First-principles data

We ran PET-MAD-S 1.6 (machine-learned potential) on rhombohedral TaV₂N₃ (space group R32, No. 155) and found that its Hill-averaged shear modulus G_H is 244.3 GPa, its aggregate Young's modulus Y (VRH) is 575.5 GPa, its elastic stiffness c11 is 609.9 GPa, its elastic stiffness c12 is 154.9 GPa, its elastic stiffness c13 is 89.76 GPa and its elastic stiffness c33 is 798.3 GPa. When orthorhombic Ga₄PAsSb₂ (space group Amm2, No. 38) is calculated with DFT-LDA, the Hill-averaged shear modulus G_H is 37.45 GPa, the aggregate Young's modulus Y (VRH) is 94.79 GPa, the ν (Hill average) is 0.266, the H_V (empirical estimate) is 5.655 GPa, the aggregate compressional wave velocity V_P is 4.671 km/s and the S-wave velocity of the polycrystalline material is 2.640 km/s. When orthorhombic TaNiSi₂ (space group Cmcm, No. 63) (in the ZrNiSi₂ lattice) is calculated with MACE-MPA-0 (machine-learned potential), the Hill-averaged shear modulus G_H is 18.12 GPa, the aggregate Young's modulus Y (VRH) is 51.54 GPa, the ν (Hill average) is 0.422, the aggregate compressional wave velocity V_P is 4.014 km/s, the S-wave velocity of the polycrystalline material is 1.475 km/s and the Debye temperature Θ_D from the average sound velocity is 203.3 K. When trigonal Mg₂Hg₃ZnS₆ (space group P3m1, No. 156) (in the Cd₂Hg₃ZnS₆ lattice) is calculated with DFT (PBEsol), the Hill-averaged shear modulus G_H is 18.75 GPa, the aggregate Young's modulus Y (VRH) is 50.25 GPa, the elastic stiffness c11 is 77.40 GPa, the elastic stiffness c12 is 42.02 GPa and the elastic stiffness c13 is 34.83 GPa. When tetragonal MgPt₈ (space group I4/mmm, No. 139) is calculated with GFN1-xTB (tight binding), the Hill-averaged shear modulus G_H is 32.31 GPa, the aggregate Young's modulus Y (VRH) is 90.89 GPa, the elastic stiffness c11 is 204.8 GPa, the elastic stiffness c12 is 154.3 GPa, the elastic stiffness c13 is 142.7 GPa and the elastic stiffness c33 is 179.6 GPa. When trigonal RaMgSbH (space group P3m1, No. 156) (in the RaMgAsH lattice) is calculated with PET-MAD-S 1.6 (machine-learned potential), the Hill-averaged shear modulus G_H is 22.12 GPa, the aggregate Young's modulus Y (VRH) is 57.95 GPa, the elastic stiffness c11 is 96.72 GPa, the elastic stiffness c12 is 40.33 GPa, the elastic stiffness c13 is 37.62 GPa and the elastic stiffness c33 is 54.31 GPa. When MgMn4S3Se2 (space group R3m) is calculated with MACE-MPA-0 (machine-learned potential) (remark: not the ground state), the Hill-averaged shear modulus G_H is 11.59 GPa, the aggregate Young's modulus Y (VRH) is 31.77 GPa, the elastic stiffness c11 is 60.34 GPa, the elastic stiffness c12 is 32.95 GPa, the elastic stiffness c13 is 29.14 GPa and the elastic stiffness c33 is 65.76 GPa. When tetragonal LaCu₂Ga₂ (space group P4/nmm, No. 129) is calculated with MACE-MPA-0 (machine-learned potential), the Hill-averaged shear modulus G_H is 29.36 GPa, the aggregate Young's modulus Y (VRH) is 77.47 GPa, the elastic stiffness c11 is 118.1 GPa, the elastic stiffness c12 is 31.19 GPa, the elastic stiffness c13 is 62.05 GPa and the elastic stiffness c33 is 96.95 GPa. When MgTaRuCu (space group P4222) is calculated with PET-OMAD-S (machine-learned potential), the Hill-averaged shear modulus G_H is 49.22 GPa, the aggregate Young's modulus Y (VRH) is 132.9 GPa, the Γ-point frequency of the computational cell's topmost phonon branch is 315.8 cm^-1, the ΔE relative to the F4̄3m configuration is -33.66 meV/atom, the ν (Hill average) is 0.350 and the aggregate compressional wave velocity V_P is 4.565 km/s. We ran DFT (PBEsol) on cubic RbVN₂ (space group Fd3̄m, No. 227) (in the CsVN₂ lattice) and found that its Hill-averaged shear modulus G_H is 36.83 GPa, its aggregate Young's modulus Y (VRH) is 98.57 GPa, its elastic stiffness c11 is 131.9 GPa, its elastic stiffness c12 is 86.28 GPa and its elastic stiffness c44 is 50.78 GPa. When tetragonal Mg₆SnSiO₂ (space group P4/mmm, No. 123) is calculated with SevenNet-l3i5 (machine-learned potential), the Hill-averaged shear modulus G_H is 30.21 GPa, the aggregate Young's modulus Y (VRH) is 80.71 GPa, the elastic stiffness c11 is 126.4 GPa, the elastic stiffness c12 is 55.77 GPa, the elastic stiffness c13 is 63.56 GPa and the elastic stiffness c33 is 118.2 GPa. We ran WC on orthorhombic Ca₂PtO₄ (space group Cmmm, No. 65) and found that its Hill-averaged shear modulus G_H is 54.41 GPa, its aggregate Young's modulus Y (VRH) is 140.0 GPa, its ν (Hill average) is 0.287, its aggregate compressional wave velocity V_P is 5.684 km/s and its S-wave velocity of the polycrystalline material is 3.107 km/s.